First-principles data

* SrCaB4C4 in P4/nbm: LAK (remark: doubtful: it includes the strain energy of another functional's geometry) energy relative to the I422 order -13.48 meV/atom